Simulation summary

MgAg2TiSe4 in I-4, Ag(Ti)^× defect, 32-atom supercell by HSE06 => calculated width of the largest electronic gap close to EF 1.477 eV, calculated occupied-unoccupied gap 0.000 eV